DFT-r2SCAN predicts that La8RuRh5 (I-4) has a nearest neighbours (La–Ru) of 2.79 Å and a nearest neighbours (La–Rh) of 2.82 Å. r2SCAN+SOC gives BaB4O7 (barium tetraborate) (Pmn21) a valence spin splitting of 12 meV, a conduction spin splitting of 8 meV and a conduction spin splitting coefficient α of 0.08 eV Å.